First-principles data

amorphous Ge50In20S30 was studied in r2SCAN with HSE06's shift (remark: a learned potential made the glass), where its refractive index at 1550 nm equals 4.305.
Within r2SCAN with HSE06's shift, melt-quenched amorphous Si0.25Te0.5Se0.25 (remark: a learned potential made the glass) is found to have a refractive index at 1550 nm of 2.965.
melt-quenched amorphous Se50Ge31Te19 was studied in r2SCAN with HSE06's shift (remark: a learned potential made the glass), where its refractive index at 1550 nm equals 2.848.
melt-quenched amorphous As43Te30Sb20Se7 was studied in r2SCAN with HSE06's shift (remark: a learned potential made the glass), where its refractive index at 1550 nm equals 4.703.